Simulation summary

diffusion Monte Carlo on cohesion (with LDA's fixed nodes) predicts that scandium borate (ScBO3) (Cmcm) has a cohesive energy E_coh from diffusion quantum Monte Carlo of 6.92 eV/atom.

diffusion Monte Carlo on cohesion (with LDA's fixed nodes) predicts that LiSiB (P63mc) has a cohesive energy E_coh from diffusion quantum Monte Carlo of 4.18 eV/atom.

diffusion Monte Carlo on cohesion (with LDA's fixed nodes) predicts that Be2MgSe3 (Cc) has a cohesive energy E_coh from diffusion quantum Monte Carlo of 3.80 eV/atom.

diffusion Monte Carlo on cohesion (with LDA's fixed nodes) gives MgCaBaP2 (P3m1) a cohesive energy E_coh from diffusion quantum Monte Carlo of 3.576 eV/atom.